Calculations on Bi on Zr's site in monoclinic ZrO2 (P21/c) (charge 0, spin 1/2, about C1 symmetry) with r2SCAN on HSE06 geometries (remark: this charge is never the stable one) yield a N↑ − N↓ summed over all Bi atoms of 0.22 electrons, a N↑ − N↓ summed over all O atoms of 0.76 electrons and a N↑ − N↓ summed over all Zr atoms of 0.02 electrons.